First-principles data

3C-SiC (F-43m) with Se on 3.12% of the C sites (1.5×10²¹ cm⁻³), periodic array of neutral dopants, at the undoped r2SCAN lattice, no spin-orbit coupling
functional: TASK on r²SCAN geometries
remark: not checked against measurements
unfolded-band spectral weight at kF: 59 %
Se-projected weight of the band at EF: 4.0 %
fraction of the band on the replaced host atom prior to doping, at the Fermi surface: 0.9 %

β-gallia (space group C2/m), complex formed by Ga-site Li and Ga-site Be, lowest-energy configuration for each charge state
functional: HSE
remark: its two charges lie on unlike sites or axes; not checked against measurements
(0/-) charge transition level above the VBM: 1.27 eV
pressure coefficient of the (0/-1) charge transition level with respect to the valence band edge: 10 meV/GPa
linear pressure coefficient of E_CBM − ε(0/-1): 36 meV/GPa

non-crystalline In-Ga oxide of metal composition In:Ga = 2:1, O atom (bonded to 2 In and 1 Ga; 3.15 Å from the defect) at interstitial H (charge -1; as H on metal; nearest metals In at 1.8 Å, In at 2.0 Å, In at 2.1 Å, Ga at 3.2 Å and In at 3.5 Å)
functional: r²SCAN
remark: not checked against measurements; a learned potential made the glass; usually not the lowest form at this charge; without the cell's charged background, about 0.2 eV higher per unit of positive charge; with the core hole its sign may differ
O 1s BE shift (initial state only) vs. mean O BE of the defect-free film: -0.44 eV
change in the atom's initial-state O 1s binding energy on introducing the defect: -0.09 eV

O_i near the SiO₂/Si₀.₇₅Ge₀.₂₅(110) interface, Si₀.₇₅Ge₀.₂₅ coherently strained to Si, Si₀.₇₅Ge₀.₂₅, 1.8 Å from interface 1, bonding to Si: 2 at charge 0, 2 at charge -2
functional: HISS
remark: one site in one model; the same calculation in HSE06 missed its lab check
effective Hubbard correlation energy U of the defect at charge -1: -1.18 eV

reaction NiCp2* → Ni(Cp)* + (Cp)* on Ni/Si-terminated NiSi(111) precovered with 5.2 CH3 per nm², slab cell with a surface area of 1.54 nm²
functional: RPBE//rev-vdW-DF2
remark: a lower path, on which other bonds change too, may exist; DFT didn't follow the whole path; the saddle is mainly another motion than the bond's breaking; the clean surface's value is doubtful
change in transition-state energy from the clean surface, with both energies relative to the gas: 2.97 eV

the aqueous cleavage of the Si-O bond of Si(OH)3-OSi(OSiH3)3 (a cluster model of SiO2) by HF with H3O⁺, 3 further explicit waters, etchant at 1 mol/L, its parts already together, associative path
functional: ωB97M-V/C-PCM//B3LYP-D4
remark: this method missed its lab check; the change with temperature is unreliable
log₁₀(k_TST/s⁻¹) per bond (80 °C, [preassociated etchant] = 1 M): 0.6

monoclinic hafnium dioxide (space group P2₁/c), Hf-site Mg, net charge: +1, unpaired electrons: 1
functional: HSE06 (partly with r²SCAN force constants) + T-matrix
remark: not checked against measurements; the defect's scattering is probably a little low; a charged defect's resonance can depend on the cell's size; leaves out scattering by the defect's spin or reorientation; the host's anharmonic force constants fit less well than usual
frequency of the lowest phonon-scattering resonance, sharp or broad, determined from scattering phase shifts: 4.4 THz

adsorbed HCHO on Ir(100)
functional: rev-vdW-DF2
remark: this method missed its lab check
E_ads (negative if bound): -1.48 eV
formation energy (gas-phase references: CH₄, H₂O, H₂): 0.85 eV

α-phase AlF₃(112̄0), reaction Al(C2H5)2* + F* + C2H6(g) → Al(C2H5)3* + HF(g) at a top Al atom (originally bonded to 5 F), 1.39 nm² slab cell
functional: r²SCAN+rVV10
remark: not checked against measurements; a state may be metastable
ΔE_rxn for the ligand-uptake step: 2.71 eV

clean monoclinic ZrO₂(001) surface, etch step CCl4(g) → CCl3 (near the surface, with no covalent bond to it) + Cl (on 2 Zr), where the CCl3 is held as a cation (CCl4 breaking its C-Cl bond), 1.07 nm² slab cell
functional: HSE06-D3(BJ)//r²SCAN+rVV10
remark: not checked against measurements; the surface is metastable, as it has a lower form
pre-reaction adsorption energy, negative for a bound state: -0.67 eV
product energy with respect to the separated reactants: 0.11 eV

free-standing (0001) film of hexagonal La₂O₃, space group P-3m1, 6 cation layers thick, indexed on a 3.9 × 3.9 × 6.1 Å cell, 2×2 cell, bare, doped with 1 Hf for La and 1 N for O per 53 Å² cell, dopants in the outermost cation layer
functional: LDA on r²SCAN+rVV10 geometries
remark: the same calculation in r2SCAN+rVV10 missed its lab check; includes a lasting rearrangement of the host
segregation energy from the film's middle (negative if favorable): -0.934 eV per Hf

amorphous InGaZnO₄ quenched at 270 K/ps, O atom (neighbours Ga at 1.79 Å (which has 4 O), Zn at 1.95 Å (5 O), Zn at 1.96 Å (4 O)), quenched structure 7, no defects, broadening of 1 eV, energy axis shifted so the ZnO peak matches experiment
functional: r²SCAN with a full core hole
remark: such values missed their lab check; a learned potential made the glass
O K-edge absorption threshold (taken at a cross-section of 0.25 Mb): 531.98 eV
spectral centroid Ec of the oxygen K-edge absorption in the range 528 to 548 eV: 538.40 eV
O K-edge XAS peak position (1st of 2 peaks): 536.2 eV
O K-edge absorption peak energy (2nd of 2 peaks): 539.0 eV